Calculated properties

Q: What does LDA give for Pb2Sb2O7 (space group Imma, no. 74) (remark: doubtful: it includes the strain energy of another functional's geometry)?
A: The energy of formation is -1.70 eV/atom.

Q: What does MACE-MPA-0 (machine-learned potential) give for CdHfO3 (space group Cmcm, no. 63)?
A: The energy of formation is -2.59 eV/atom.

Task: estimate the RPA@r²SCAN result for Ga2Al2NP3 (space group C2, no. 5).
Answer: energy of formation -0.67 eV/atom

Task: estimate the GGA-PBEsol result for Hf4ZnCu (space group P4/mmm, no. 123).
Answer: energy of formation -0.16 eV/atom

Q: What does GGA-PBEsol give for Cd3ZnHgSe3Te2 (space group Cm, no. 8)?
A: The energy of formation is -0.43 eV/atom.

Q: What does r²SCAN give for LaAgPdAu (space group Pmmm, no. 47)?
A: The energy of formation is -0.46 eV/atom.

Task: estimate the RPA@r²SCAN result for Na2GaAlO4 (space group I-4).
Answer: energy of formation -2.50 eV/atom

Task: estimate the HSE result for Ir3Sn2Pb (space group R32).
Answer: energy of formation -0.16 eV/atom

Q: What does AM05 give for BeZnCd4Se6 (space group Cm, no. 8) (remark: doubtful: it includes the strain energy of another functional's geometry)?
A: The energy of formation is -0.61 eV/atom.

Q: What does r²SCAN-L give for Sc3NiAl5 (space group P-62m, no. 189)?
A: The energy of formation is -0.59 eV/atom.

Task: estimate the r²SCAN+rVV10 result for Hf2PtSe4Te2 (space group Cm, no. 8) (remark: doubtful: it includes the strain energy of another functional's geometry).
Answer: energy of formation -0.98 eV/atom

Q: What does r²SCAN+rVV10 give for Cu3Sb (space group I4/mmm)?
A: The energy of formation is 0.13 eV/atom.
Measurements on Cu3Sb (phase not stated) find a formation enthalpy of -2.5 kcal/mol (298 K).

Task: estimate the PET-OMAD-S+D3(BJ) (machine-learned potential) result for In4NPAs2 (space group I-4, no. 82).
Answer: energy of formation -0.06 eV/atom

Task: estimate the HSE result for BaAlSnH (space group P3m1, no. 156).
Answer: energy of formation -0.59 eV/atom

Task: estimate the GGA-PBEsol result for MoNbCN (space group P21/m, no. 11).
Answer: energy of formation -0.54 eV/atom

Q: What does LDA give for Pd8Ga (space group I4/mmm, no. 139) (remark: doubtful: it includes the strain energy of another functional's geometry)?
A: The energy of formation is -0.21 eV/atom.

Task: estimate the PET-OMAD-S (machine-learned potential) result for MgBeGe2P4 (space group I-4).
Answer: energy of formation -0.24 eV/atom

Task: estimate the r²SCAN result for KScSe2 (space group P-3m1, no. 164).
Answer: energy of formation -1.86 eV/atom

Q: What does TM give for Pd6Au2Zn3Cd (space group I4mm)?
A: The energy of formation is -0.40 eV/atom.

Task: estimate the LDA result for TlHgFCl2 (space group P21/m, no. 11) (remark: doubtful: it includes the strain energy of another functional's geometry).
Answer: energy of formation -1.18 eV/atom

Task: estimate the vdW-DF2 result for Pd3Sn (space group Pmmn).
Answer: energy of formation -0.32 eV/atom

Task: estimate the HSE result for Ag2Pt5Cu (space group I4/mmm, no. 139) (remark: doubtful: it includes the strain energy of another functional's geometry).
Answer: energy of formation -0.05 eV/atom

Q: What does PET-OMat-S (machine-learned potential) give for MgYNi4 (space group F-43m, no. 216)?
A: The energy of formation is -0.40 eV/atom.

Q: What does r²SCAN give for LaSeCl (space group Pnma, no. 62)?
A: The energy of formation is -2.56 eV/atom.

Task: estimate the PET-MAD-S 1.6 (machine-learned potential) result for Ca3Cd2 (space group P-3m1, no. 164).
Answer: energy of formation -0.25 eV/atom

Task: estimate the AM05 result for Sc2NiBi (space group Amm2, no. 38).
Answer: energy of formation -0.45 eV/atom

Q: What does GGA-PBEsol give for TiCu3 (space group Fm-3m, no. 225)?
A: The energy of formation is -0.08 eV/atom.

Task: estimate the PET-OMat-S (machine-learned potential) result for YLuAl6 (space group P-6m2, no. 187).
Answer: energy of formation -0.40 eV/atom

Q: What does LDA give for La2Ti2O7 (space group C2/m, no. 12)?
A: The energy of formation is -3.56 eV/atom.

Q: What does LDA give for CdHg2Zn2Te5 (space group R3m) (remark: doubtful: it includes the strain energy of another functional's geometry)?
A: The energy of formation is -0.25 eV/atom.

Task: estimate the RPA@r²SCAN result for Zr2InAl (space group I-4m2, no. 119).
Answer: energy of formation -0.38 eV/atom

Q: What does BEEF-vdW give for NaAlSe2 (space group P-3m1, no. 164)?
A: The energy of formation is -0.99 eV/atom.